Crystal; System; Functional; Breaking Si-H bond distance at the TS [Å]; Imaginary frequency of the transition state (magnitude, rigid slab) [cm-1]; Transition-state net Bader charge of the adsorbate [e]; ΔZPE‡ (forward) [eV]
the reaction SiH3CH3* → SiH2CH3* + H* on Ni/Si-terminated NiSi(111) precovered with 1.9 acac per nm²; 1.54 nm² cell, acac: acetylacetonate; rev-vdW-DF2; 1.67; 256; -0.16; -0.07